Relaxed structures from a DFT study of an N vacancy near the interface of Si3N4 on the polar faces of Al0.25Ga0.75N

They can include metastable forms and reference structures, such as a clean host or a free molecule. Learned potentials proposed many of the starting structures, and made any amorphous part.

A reaction's end (Al20Ga55H22N145Si50, charge +2), relaxed in r2SCAN:
292
Lattice="11.4786 0 0 -0.4415 11.4701 0 -0.3003 -0.2072 23.7841" pbc="T T T"
H 7.168 10.316 0.011
N 10.172 1.199 0.437
N 9.043 4.401 0.508
N 0.029 6.601 0.491
N 6.928 1.993 0.7
N 5.813 5.109 0.707
N 3.239 5.72 0.729
N 3.739 2.67 0.846
N 0.697 3.531 0.822
N 2.12 8.872 0.801
N 10.528 9.661 0.786
N 4.27 11.086 0.779
N 1.604 0.386 0.932
N 8.242 7.383 0.851
N 5.208 8.067 0.974
N 7.43 10.444 0.98
Ga 8.684 2.509 1.19
Al 0.371 1.657 1.335
Ga 5.628 3.206 1.342
Ga 10.841 4.86 1.332
Ga 7.688 5.575 1.263
Ga 1.776 7.028 1.28
Ga 10.09 7.842 1.295
Al 9.223 10.962 1.286
Ga 6.499 0.299 1.428
Al 0.801 10.158 1.395
Ga 3.312 0.849 1.483
Ga 2.508 4.036 1.48
Ga 3.868 9.36 1.518
Ga 6.974 8.66 1.555
Al 4.771 6.368 1.671
N 0.331 1.747 3.244
N 8.747 2.514 3.192
N 10.902 4.838 3.244
N 7.746 5.543 3.237
N 10.07 7.828 3.247
N 9.198 10.934 3.199
N 5.618 3.322 3.307
N 1.747 7.068 3.264
N 0.832 10.051 3.3
N 6.494 0.214 3.358
N 3.451 0.95 3.399
N 2.538 4.086 3.38
N 3.866 9.329 3.428
N 4.752 6.344 3.477
N 6.916 8.616 3.45
Ga 1.641 0.427 3.928
Ga 10.06 1.244 3.914
Ga 6.961 2.02 3.92
Ga 0.745 3.514 3.944
Ga 9.134 4.295 3.894
Ga -0.064 6.593 3.936
Ga 8.294 7.317 3.936
Ga 10.511 9.638 3.911
Ga 3.872 2.752 3.985
Al 6.061 5.038 3.972
Al 2.986 5.821 4.01
Al 2.11 8.839 3.978
Ga 7.433 10.443 3.968
Al 5.191 8.117 4.063
Ga 4.316 11.153 4.053
N 9.22 4.304 5.846
N 6.085 5.038 5.844
N 1.665 0.452 5.885
N 10.068 1.23 5.862
N 6.959 1.961 5.88
N 3.866 2.755 5.914
N 0.748 3.543 5.888
N 2.963 5.839 5.883
N -0.044 6.556 5.886
N 8.311 7.348 5.872
N 5.171 8.136 5.917
N 2.139 8.834 5.875
N 10.508 9.646 5.855
N 7.399 10.458 5.909
N 4.345 11.13 5.987
Al 6.527 0.215 6.534
Ga 0.354 1.735 6.547
Ga 8.738 2.504 6.495
Ga 5.645 3.257 6.538
Ga 2.535 4.039 6.541
Al 10.954 4.802 6.494
Ga 7.853 5.554 6.492
Ga 4.758 6.318 6.532
Al 1.688 7.095 6.509
Ga 10.089 7.865 6.506
Ga 6.969 8.643 6.506
Al 3.865 9.367 6.537
Ga 0.804 10.135 6.543
Ga 9.191 10.918 6.532
Ga 3.426 0.964 6.567
N 6.524 0.218 8.431
N 8.745 2.505 8.434
N 10.977 4.792 8.39
N 7.814 5.553 8.42
N 1.709 7.096 8.385
N 10.093 7.906 8.447
N 6.939 8.626 8.442
N 3.905 9.331 8.418
N 3.408 1.003 8.521
N 0.403 1.703 8.511
N 5.616 3.284 8.487
N 2.595 4.003 8.486
N 4.815 6.314 8.478
N 0.833 10.188 8.509
N 9.201 10.916 8.479
Ga 9.189 4.312 9.021
Ga -0.057 6.601 9.025
Ga 8.307 7.359 9.013
Al 5.213 8.093 9.031
Ga 10.075 1.238 9.102
Ga 6.972 1.999 9.092
Al 3.886 2.755 9.112
Ga 0.824 3.517 9.132
Al 6.097 5.032 9.053
Ga 3.008 5.813 9.097
Ga 2.139 8.859 9.119
Ga 7.418 10.411 9.084
Ga 4.298 11.137 9.075
Al 1.703 0.453 9.163
Ga 10.546 9.69 9.178
N 9.194 4.316 10.943
N 6.128 5.002 10.945
N -0.018 6.644 10.945
N 8.344 7.383 10.92
N 5.213 8.09 10.917
N 10.068 1.299 11.046
N 3.901 2.765 11.008
N 2.966 5.841 11.042
N 7.428 10.416 11.043
N 4.263 11.054 11.014
N 1.68 0.454 11.085
N 7.04 1.984 11.061
N 0.819 3.498 11.131
N 2.179 8.808 11.081
N 10.556 9.753 11.198
Ga 10.967 4.868 11.52
Ga 6.464 0.172 11.599
Al 8.788 2.582 11.574
Ga 5.67 3.23 11.628
Ga 7.862 5.622 11.581
Ga 4.786 6.277 11.559
Ga 10.1 7.902 11.6
Ga 6.987 8.601 11.562
Al 3.929 9.27 11.606
Ga 3.467 0.968 11.721
Al 0.351 1.708 11.653
Al 1.672 7.072 11.674
Ga 9.132 11.027 11.745
Ga 2.609 4.059 11.792
Ga 0.943 10.12 11.859
H 0.238 1.517 13.236
H 3.676 1.116 13.293
N 6.118 0.035 13.441
N 8.958 2.952 13.38
N 10.81 5.204 13.449
N 8.088 5.776 13.497
N 5.027 6.122 13.457
N 10.009 7.822 13.497
N 6.997 8.299 13.455
N 1.414 7.152 13.552
N 4.074 8.699 13.562
N 5.607 3.152 13.741
N 2.987 4.274 13.673
N 9.045 0.003 13.8
N 1.602 9.836 13.816
H 6.585 3.411 13.928
H 0.007 4.541 13.858
Si 9.164 4.572 13.929
H 4.273 9.638 13.947
Si 8.41 7.421 14.003
Si 5.507 7.632 14.042
Si -0.195 6.843 14.108
Si 4.59 4.668 14.217
H 0.489 2.675 14.291
Si 2.402 8.345 14.317
H 9.351 10.978 14.341
Si 5.669 1.375 14.473
Si 6.987 11.193 14.494
Si 8.874 1.727 14.558
N 0.595 3.403 15.013
Si 2.215 3.91 15.138
Si 0.94 10.625 15.104
N 7.307 1.398 15.172
N 1.578 0.828 15.396
N 10.711 10.672 15.515
N 9.23 4.329 15.6
N 8.485 7.861 15.717
N 4.711 0.514 15.801
N 10.131 1.849 15.759
N 3.425 2.773 15.76
N 5.709 7.674 15.758
N 6.627 10.2 15.818
N -0.351 6.792 15.868
Si 10.646 3.469 16.014
N 4.759 4.869 15.958
N 2.832 8.042 16.024
Si -0.062 0.828 16.12
Si 3.075 1.203 16.155
H 9.082 5.134 16.193
N 1.994 5.251 16.283
Si 7.059 8.599 16.297
Si 9.836 7.59 16.734
Si 4.401 7.949 16.758
N 1.31 10.037 16.752
Si 5.291 10.884 16.785
Si 4.618 3.389 16.862
Si 0.53 5.754 17.002
H 6.541 2.14 17.055
Si 3.491 5.416 17.069
Si -0.343 10.211 17.131
Si 2.53 9.175 17.445
N 4.262 9.596 17.395
N -0.381 4.207 17.468
N 5.793 2.455 17.68
H 6.815 6.057 17.662
N 2.673 1.352 17.819
N 10.323 8.927 17.776
N -0.121 0.327 17.852
N 9.427 6.437 17.933
N 4.11 6.715 17.983
N 7.085 8.768 18.021
N 6.808 0.147 18.078
N 3.592 4.046 18.11
H 2.045 0.653 18.188
H 8.755 2.149 18.418
N 0.629 6.739 18.451
Si 7.946 5.99 18.599
Si 7.349 10.375 18.742
Si 2.803 2.734 18.809
Si 10.057 3.888 18.878
Si 5.782 1.292 19.036
N 9.621 2.207 18.953
Si 10.344 0.683 19.226
N 8.345 4.429 19.166
Si 10.59 6.498 19.222
N 2.133 8.852 19.195
N 8.968 10.672 19.344
Si 10.122 9.303 19.467
Si 6.516 8.12 19.574
Si 4.294 6.3 19.703
Si 1.623 7.274 19.787
N 4.996 -0.104 19.875
N 4.099 2.252 19.887
N 1.473 3.023 19.889
N 10.96 4.945 19.927
N 7.512 6.831 20.091
N 5.502 4.926 20.213
N 2.593 5.872 20.15
N 9.917 7.777 20.15
N 4.916 7.918 20.172
N 6.641 9.745 20.188
N 2.163 0.333 20.354
N -0.016 9.89 20.441
Si 1.725 10.062 20.428
Si 7.252 4.232 20.481
Si 1.173 4.65 20.464
N 6.49 2.569 20.559
Si 3.79 0.729 20.664
Si 4.787 9.704 20.69
Si 4.883 3.453 20.81
N 10.962 0.927 20.933
Si 1.097 1.568 20.877
H -0.387 10.695 20.958
H 6.869 1.996 21.313
Si 8.715 7.385 21.292
N 0.712 7.352 21.408
H 0.173 8.22 21.373
N 3.127 9.868 21.555
Si 7.258 10.076 21.776
N 8.347 0.284 22.031
N 0.793 4.801 22.18
N 9.539 6.026 22.16
N 8.206 8.731 22.169
N 4.061 0.957 22.34
Si 9.819 1.233 22.341
N 10.113 3.011 22.326
N 4.005 3.699 22.273
N 5.526 10.14 22.29
N 1.515 2.169 22.435
H 4.446 6.286 22.428
Si 8.94 4.375 22.477
Si -0.169 6.218 22.462
H 7.666 0.677 22.696
Si 4.031 10.815 22.822
Si 3.201 2.288 22.937
Si 0.312 3.328 22.878
Si 4.202 5.101 23.261
H 10.179 9.437 23.545
H 7.895 7.423 23.636
H 1.913 8.701 23.565
H 4.925 7.857 23.737

A reaction's end (Al20Ga55H22N145Si50, charge +2), relaxed in r2SCAN:
292
Lattice="11.4786 0 0 -0.4415 11.4701 0 -0.3003 -0.2072 23.7841" pbc="T T T"
H 7.252 10.298 0.036
N 10.194 1.128 0.488
N 0.059 6.575 0.508
N 9.146 4.329 0.707
N 3.299 5.693 0.704
N 6.967 1.956 0.765
N 3.787 2.654 0.837
N 0.763 3.506 0.84
N 5.872 5.079 0.759
N 2.152 8.848 0.811
N 10.558 9.625 0.811
N 4.288 11.061 0.802
N 1.634 0.364 0.937
N 8.286 7.326 0.869
N 5.238 8.038 0.989
N 7.46 10.401 1.017
Ga 8.721 2.439 1.276
Ga 7.745 5.518 1.319
Ga 1.822 7.005 1.284
Ga 10.122 7.813 1.327
Al 9.25 10.921 1.326
Ga 6.525 0.26 1.445
Al 0.396 1.625 1.353
Ga 5.671 3.174 1.37
Ga 10.905 4.811 1.391
Al 0.831 10.135 1.406
Ga 3.34 0.838 1.485
Ga 2.564 4.015 1.48
Ga 3.9 9.334 1.536
Ga 7.008 8.615 1.565
Al 4.806 6.339 1.683
N 9.225 10.904 3.234
N 0.357 1.725 3.263
N 8.775 2.475 3.26
N 5.647 3.3 3.335
N 10.954 4.813 3.3
N 7.777 5.52 3.288
N 1.777 7.047 3.268
N 10.099 7.802 3.271
N 0.857 10.031 3.311
N 6.517 0.183 3.38
N 3.475 0.935 3.405
N 2.575 4.068 3.386
N 3.892 9.308 3.443
N 4.777 6.324 3.491
N 6.944 8.588 3.463
Ga 1.669 0.409 3.937
Ga 10.092 1.213 3.948
Ga 6.982 1.991 3.945
Ga 9.17 4.27 3.92
Ga 10.539 9.615 3.93
Ga 3.9 2.735 3.997
Ga 0.786 3.49 3.964
Al 6.086 5.018 3.994
Al 3.014 5.801 4.019
Ga -0.03 6.572 3.958
Ga 8.32 7.295 3.961
Al 2.136 8.821 3.984
Ga 7.455 10.416 3.984
Al 5.216 8.097 4.074
Ga 4.337 11.135 4.062
N 1.684 0.44 5.894
N 10.089 1.215 5.891
N 6.974 1.947 5.904
N 3.883 2.744 5.927
N 0.771 3.528 5.907
N 9.239 4.292 5.872
N 6.099 5.027 5.864
N 2.978 5.829 5.891
N -0.025 6.548 5.905
N 8.329 7.339 5.894
N 5.188 8.127 5.928
N 2.155 8.824 5.88
N 10.527 9.635 5.872
N 7.415 10.446 5.925
N 4.36 11.12 5.997
Al 6.54 0.204 6.545
Ga 8.753 2.492 6.508
Ga 5.66 3.245 6.548
Ga 2.553 4.028 6.549
Al 10.973 4.791 6.503
Ga 7.87 5.544 6.501
Ga 4.773 6.31 6.537
Al 1.704 7.088 6.515
Ga 10.107 7.856 6.518
Ga 6.984 8.635 6.517
Al 3.879 9.36 6.54
Ga 0.821 10.125 6.549
Ga 9.206 10.905 6.546
Ga 3.442 0.953 6.574
Ga 0.374 1.723 6.56
N 6.529 0.218 8.442
N 8.751 2.504 8.448
N 10.985 4.792 8.399
N 7.82 5.555 8.428
N 1.714 7.099 8.388
N 3.909 9.336 8.422
N 3.415 1.002 8.528
N 0.41 1.7 8.522
N 5.623 3.283 8.496
N 2.602 4.002 8.493
N 4.821 6.317 8.482
N 10.099 7.907 8.457
N 6.944 8.63 8.451
N 0.839 10.189 8.514
N 9.205 10.914 8.492
Ga 9.194 4.315 9.022
Ga -0.051 6.603 9.025
Ga 8.311 7.361 9.013
Al 5.217 8.099 9.026
Ga 10.081 1.237 9.106
Ga 6.977 1.999 9.098
Al 3.892 2.754 9.112
Ga 0.828 3.516 9.13
Al 6.103 5.033 9.051
Ga 3.011 5.817 9.088
Ga 2.143 8.861 9.119
Ga 7.421 10.416 9.092
Ga 4.304 11.14 9.082
Al 1.709 0.454 9.166
Ga 10.552 9.691 9.182
N 9.189 4.331 10.944
N 6.124 5.015 10.94
N -0.024 6.656 10.943
N 8.337 7.398 10.92
N 5.207 8.111 10.908
N 10.064 1.307 11.049
N 3.9 2.772 11.007
N 2.959 5.856 11.028
N 4.262 11.068 11.025
N 1.677 0.463 11.083
N 7.036 1.997 11.07
N 0.809 3.504 11.128
N 2.172 8.82 11.079
N 7.42 10.435 11.054
N 10.552 9.766 11.199
Ga 10.962 4.881 11.513
Ga 4.779 6.3 11.525
Ga 6.457 0.191 11.615
Al 0.347 1.713 11.649
Al 8.787 2.595 11.568
Ga 5.666 3.246 11.62
Ga 7.854 5.638 11.574
Ga 10.092 7.916 11.593
Ga 6.98 8.618 11.553
Al 3.92 9.285 11.596
Ga 3.458 0.979 11.727
Al 1.665 7.085 11.667
Ga 9.128 11.038 11.745
Ga 2.599 4.069 11.756
Ga 0.935 10.134 11.856
H 0.231 1.502 13.231
H 3.636 1.131 13.297
N 8.966 2.974 13.37
N 10.793 5.236 13.439
N 5.01 6.172 13.418
N 6.98 8.338 13.448
N 6.103 0.098 13.466
N 8.067 5.803 13.494
N 1.393 7.18 13.541
N 9.986 7.85 13.49
N 4.055 8.737 13.549
N 2.956 4.314 13.626
N 5.595 3.209 13.745
N 9.025 0.031 13.81
H -0.012 4.568 13.844
N 1.583 9.865 13.81
H 6.567 3.494 13.924
Si 9.15 4.6 13.912
H 4.249 9.677 13.932
Si 8.387 7.454 13.994
Si 5.488 7.673 14.022
Si -0.217 6.874 14.096
H 0.466 2.66 14.249
Si 4.544 4.733 14.164
Si 2.379 8.375 14.3
H 9.331 11.005 14.351
Si 5.684 1.448 14.494
Si 8.877 1.755 14.55
Si 6.971 11.242 14.516
N 0.574 3.401 14.958
Si 2.183 3.933 15.082
Si 0.921 10.644 15.104
N 7.315 1.455 15.192
N 1.567 0.844 15.401
N 10.694 10.692 15.515
N 9.212 4.34 15.578
N 3.418 2.794 15.693
N 5.685 7.719 15.739
N 8.453 7.911 15.706
N 10.123 1.863 15.763
N 6.606 10.259 15.848
N 4.741 0.625 15.863
N 4.653 4.969 15.886
N -0.392 6.825 15.854
Si 10.64 3.484 15.972
N 2.798 8.065 15.999
Si -0.072 0.841 16.133
Si 3.064 1.24 16.15
H 9.063 5.132 16.188
N 1.915 5.27 16.218
Si 7.027 8.643 16.292
Si 9.801 7.628 16.717
Si 4.364 7.975 16.723
Si 4.587 3.488 16.761
N 1.288 10.048 16.75
Si 5.261 10.926 16.809
H 6.714 2.495 16.988
Si 3.392 5.454 17.011
Si 0.473 5.764 16.971
Si -0.361 10.225 17.131
N 11.069 4.225 17.429
Si 2.5 9.184 17.448
N 4.226 9.624 17.372
N 5.998 2.911 17.599
H 6.746 6.2 17.696
N 2.669 1.362 17.807
N 10.308 8.94 17.773
N -0.134 0.332 17.859
N 9.382 6.477 17.909
N 4.023 6.738 17.929
N 3.521 4.039 18.014
N 7.038 8.801 18.016
N 6.744 0.187 18.127
H 8.906 2.04 18.144
H 2.045 0.654 18.168
N 0.601 6.716 18.44
Si 7.905 6.049 18.601
Si 2.795 2.737 18.801
Si 9.952 3.881 18.775
N 8.217 4.383 18.835
Si 7.316 10.377 18.772
N 9.596 2.19 18.883
Si 6.665 3.726 19.07
Si 10.33 0.69 19.238
Si 10.551 6.518 19.172
N 2.104 8.839 19.195
Si 5.82 1.11 19.302
N 8.942 10.678 19.332
Si 10.097 9.308 19.466
Si 4.234 6.227 19.601
Si 6.484 8.109 19.566
N 1.424 3.015 19.846
Si 1.601 7.255 19.78
N 4.04 2.205 19.913
N 5.391 4.801 19.861
N 10.811 4.933 19.893
N 4.489 11.247 19.959
N 2.544 5.832 20.108
N 7.506 6.855 20.089
N 4.881 7.849 20.142
N 9.905 7.774 20.14
N 6.473 2.457 20.237
N 6.613 9.718 20.209
N 2.128 0.292 20.359
Si 1.1 4.624 20.428
N -0.054 9.874 20.458
Si 1.688 10.023 20.456
Si 3.734 0.691 20.688
Si 4.724 9.596 20.749
Si 5.006 3.38 20.778
N 10.95 0.921 20.927
Si 1.088 1.563 20.871
H -0.409 10.702 20.95
H 9.799 5.474 21.216
Si 8.683 7.419 21.281
N 0.718 7.335 21.401
H 0.153 8.187 21.368
N 3.07 9.788 21.61
Si 7.229 10.058 21.803
N 8.345 0.232 22.039
N 0.746 4.768 22.144
N 9.589 6.008 22.101
N 8.206 8.731 22.197
N 4.053 0.901 22.35
N 4.158 3.661 22.263
N 5.492 10.052 22.321
Si 9.815 1.173 22.382
N 1.572 2.183 22.408
N 10.145 2.91 22.433
H 4.594 6.228 22.411
H 7.579 0.783 22.45
Si -0.115 6.216 22.507
Si 8.722 4.038 22.668
Si 4.011 10.766 22.847
Si 3.262 2.283 22.922
Si 0.326 3.288 22.899
Si 4.322 5.059 23.266
H 1.955 8.691 23.576
H 10.196 9.408 23.571
H 7.917 7.347 23.653
H 4.952 7.839 23.752

A reaction's end (Al20Ga55H22N145Si50, charge +2), relaxed in r2SCAN:
292
Lattice="11.4786 0 0 -0.4415 11.4701 0 -0.3003 -0.2072 23.7841" pbc="T T T"
H 7.258 10.283 0.017
N 10.202 1.184 0.454
N 0.092 6.569 0.524
N 5.883 5.078 0.748
N 3.314 5.706 0.696
N 6.966 1.962 0.759
N 3.801 2.667 0.824
N 0.775 3.529 0.814
N 2.16 8.857 0.807
N 10.566 9.633 0.794
N 4.294 11.068 0.779
N 1.64 0.378 0.922
N 9.117 4.293 0.871
N 8.289 7.329 0.882
N 5.251 8.048 0.985
N 7.47 10.414 0.996
Al 0.404 1.648 1.332
Ga 8.717 2.42 1.297
Ga 1.83 7.015 1.291
Ga 10.136 7.81 1.307
Al 9.262 10.943 1.29
Ga 6.531 0.263 1.431
Ga 5.683 3.178 1.38
Ga 10.917 4.828 1.383
Ga 7.74 5.536 1.351
Al 0.837 10.147 1.393
Ga 3.348 0.844 1.474
Ga 2.572 4.028 1.472
Ga 3.907 9.343 1.525
Ga 7.024 8.629 1.559
Al 4.818 6.348 1.683
N 0.363 1.736 3.248
N 9.234 10.915 3.211
N 8.773 2.468 3.282
N 5.652 3.307 3.341
N 10.957 4.818 3.296
N 7.776 5.531 3.312
N 1.787 7.055 3.274
N 10.106 7.808 3.262
N 0.865 10.041 3.3
N 6.521 0.187 3.369
N 3.482 0.942 3.394
N 2.581 4.075 3.377
N 3.898 9.315 3.435
N 4.785 6.33 3.49
N 6.952 8.598 3.458
Ga 1.673 0.417 3.926
Ga 10.101 1.215 3.946
Ga 9.173 4.271 3.923
Ga 10.544 9.621 3.915
Ga 6.985 1.99 3.952
Ga 3.903 2.741 3.994
Ga 0.788 3.499 3.959
Al 6.089 5.024 4.006
Al 3.02 5.808 4.019
Ga -0.026 6.577 3.954
Ga 8.329 7.306 3.963
Al 2.141 8.829 3.98
Ga 7.464 10.426 3.974
Al 5.224 8.105 4.069
Ga 4.343 11.139 4.056
N 1.689 0.444 5.887
N 10.097 1.215 5.891
N 6.975 1.949 5.91
N 3.885 2.747 5.925
N 0.776 3.531 5.904
N 9.244 4.294 5.876
N 6.101 5.03 5.874
N 2.984 5.832 5.892
N -0.02 6.55 5.904
N 8.335 7.344 5.896
N 5.193 8.131 5.925
N 2.16 8.828 5.878
N 10.533 9.638 5.862
N 7.422 10.45 5.919
N 4.364 11.123 5.993
Al 6.545 0.204 6.544
Ga 8.758 2.493 6.506
Ga 2.557 4.031 6.549
Al 10.978 4.795 6.502
Ga 7.875 5.548 6.503
Ga 4.776 6.315 6.54
Al 1.708 7.091 6.514
Ga 10.114 7.86 6.517
Ga 6.99 8.638 6.515
Al 3.883 9.362 6.538
Ga 0.825 10.128 6.545
Ga 9.213 10.905 6.544
Ga 3.446 0.956 6.57
Ga 0.381 1.725 6.558
Ga 5.661 3.247 6.552
N 6.532 0.214 8.441
N 8.755 2.503 8.448
N 10.99 4.792 8.399
N 7.825 5.556 8.432
N 1.718 7.098 8.389
N 3.913 9.333 8.421
N 3.418 1.002 8.527
N 0.415 1.7 8.521
N 5.624 3.283 8.499
N 2.605 4.003 8.494
N 4.824 6.318 8.486
N 10.106 7.906 8.457
N 6.95 8.627 8.452
N 0.843 10.188 8.515
N 9.21 10.911 8.492
Ga 9.199 4.314 9.022
Ga -0.046 6.602 9.029
Ga 8.319 7.362 9.018
Al 5.223 8.098 9.029
Ga 10.086 1.234 9.102
Ga 6.979 1.998 9.093
Al 3.893 2.755 9.114
Ga 0.831 3.516 9.13
Al 6.107 5.034 9.052
Ga 3.014 5.816 9.092
Ga 2.147 8.859 9.12
Ga 7.426 10.412 9.089
Ga 4.306 11.138 9.077
Al 1.712 0.453 9.166
Ga 10.556 9.687 9.186
N 9.194 4.328 10.944
N 6.128 5.014 10.943
N -0.017 6.651 10.949
N 8.35 7.396 10.927
N 5.215 8.106 10.914
N 10.067 1.302 11.046
N 3.898 2.772 11.011
N 2.963 5.851 11.035
N 4.26 11.063 11.019
N 1.68 0.46 11.088
N 7.035 1.992 11.065
N 0.811 3.501 11.128
N 2.177 8.812 11.084
N 7.423 10.428 11.051
N 10.556 9.758 11.209
Ga 10.966 4.878 11.52
Ga 4.784 6.294 11.532
Ga 6.458 0.184 11.602
Al 0.347 1.712 11.649
Al 8.787 2.59 11.56
Ga 5.668 3.244 11.618
Ga 7.86 5.636 11.575
Ga 10.106 7.906 11.617
Ga 6.989 8.612 11.559
Al 3.925 9.28 11.6
Ga 3.463 0.976 11.724
Al 1.668 7.077 11.677
Ga 9.129 11.033 11.742
Ga 2.595 4.067 11.765
Ga 0.94 10.128 11.857
H 0.225 1.516 13.231
H 3.664 1.135 13.297
N 6.09 0.074 13.449
N 8.952 2.964 13.361
N 5.01 6.157 13.428
N 10.801 5.216 13.451
N 8.074 5.797 13.494
N 10.012 7.825 13.519
N 6.994 8.322 13.455
N 2.931 4.32 13.646
N 1.402 7.159 13.558
N 4.065 8.722 13.556
N 5.574 3.195 13.742
N 9.012 0.02 13.8
N 1.592 9.848 13.809
H 6.544 3.476 13.934
H -0.017 4.537 13.854
Si 9.15 4.587 13.906
H 4.258 9.663 13.937
Si 8.405 7.441 14.009
Si 5.5 7.658 14.028
Si -0.198 6.842 14.141
Si 4.531 4.719 14.168
H 0.444 2.651 14.278
Si 2.388 8.359 14.303
H 9.314 10.994 14.343
Si 5.653 1.421 14.47
Si 8.852 1.745 14.537
Si 6.957 11.226 14.499
N 0.55 3.386 14.996
Si 2.154 3.931 15.101
Si 0.919 10.626 15.097
N 7.286 1.441 15.175
N 1.546 0.83 15.372
N 10.693 10.663 15.515
N 9.203 4.327 15.569
N 10.098 1.838 15.744
N 3.375 2.772 15.683
N 5.698 7.7 15.746
N 8.474 7.9 15.718
N 4.711 0.594 15.843
N 6.593 10.236 15.821
N 4.65 4.935 15.899
N -0.367 6.782 15.919
Si 10.605 3.456 15.992
N 2.8 8.04 16.003
Si -0.09 0.825 16.107
Si 3.035 1.213 16.133
H 9.012 5.105 16.184
N 1.885 5.235 16.28
Si 7.045 8.634 16.292
Si 4.527 3.446 16.748
Si 4.373 7.967 16.721
N 1.312 10.063 16.75
Si 9.817 7.609 16.75
Si 5.26 10.906 16.792
H 6.589 2.357 17.017
Si 3.387 5.45 17.026
Si 0.429 5.674 17.07
Si -0.342 10.226 17.136
Si 2.5 9.161 17.444
N 4.227 9.606 17.373
N 10.989 4.161 17.487
N 5.849 2.718 17.642
H 6.677 6.374 17.733
N -0.135 0.349 17.837
N 2.637 1.37 17.794
N 10.38 8.912 17.785
N 9.362 6.477 17.928
N 4.022 6.739 17.933
N 3.516 4.039 18.017
N 7.079 8.826 18.008
N 6.757 0.186 18.081
H 8.73 1.883 18.108
H 2.058 0.642 18.188
N 8.013 4.353 18.47
Si 7.854 6.06 18.562
Si 9.708 3.817 18.679
N 0.55 6.425 18.674
Si 7.338 10.405 18.743
N 9.426 2.119 18.817
Si 2.814 2.734 18.785
Si 6.574 3.724 19.006
Si 10.304 0.698 19.202
Si 5.784 1.177 19.185
N 2.055 8.789 19.178
Si 10.412 6.378 19.302
N 8.967 10.669 19.306
Si 10.124 9.295 19.463
Si 4.347 6.314 19.599
Si 6.567 8.139 19.569
N 5.385 4.821 19.832
N 4.049 2.211 19.894
N 1.535 3.123 19.907
Si 1.568 7.229 19.852
N 4.495 11.283 19.884
N 10.143 4.812 20.007
N 7.547 6.85 20.101
N 4.952 7.903 20.115
N 6.462 2.482 20.203
N 2.732 5.936 20.243
N 9.934 7.783 20.156
N 6.642 9.768 20.188
N 2.13 0.32 20.347
Si 1.693 10.035 20.433
N -0.044 9.905 20.454
Si 3.751 0.691 20.668
Si 1.732 4.616 20.716
Si 4.784 9.662 20.698
Si 5.013 3.389 20.757
N 10.948 0.993 20.863
Si 1.093 1.595 20.865
H -0.402 10.735 20.934
Si 8.743 7.439 21.327
H 0.194 8.235 21.393
Si 9.146 4.461 21.5
N 0.764 7.387 21.458
N 3.104 9.836 21.554
Si 7.269 10.126 21.777
N 8.358 0.318 21.998
N 0.803 4.826 22.122
N 4.095 3.712 22.213
N 9.618 6.14 22.185
N 8.232 8.799 22.175
N 4.081 0.929 22.328
Si 9.81 1.29 22.342
N 10.197 3.023 22.338
N 5.521 10.112 22.285
H 7.575 0.862 22.384
N 1.589 2.211 22.4
H 4.632 6.244 22.417
Si -0.149 6.268 22.49
Si 4.036 10.788 22.822
Si 3.272 2.287 22.916
Si 0.334 3.323 22.872
Si 4.334 5.081 23.271
H 8.776 4.07 23.632
H 1.954 8.684 23.57
H 10.198 9.412 23.554
H 7.936 7.291 23.657
H 4.967 7.842 23.748
